DFT results

Q: What does PBEsol give for a neutral germanium antisite on the silicon site (GeSi) (next to 2 Ge and 2 Si) in SnGeSi6 [Amm2] (64-atom supercell, referenced to the pure elements)?
A: The energy of formation is -0.07 eV.

Q: What does r2SCAN+SOC give for an indium-on-gallium substitution (InGa) (site 3 of 3) in Ga3AlNP3 [Pmm2] (1 out of 12)?
A: The substitutional energy is 0.72 eV.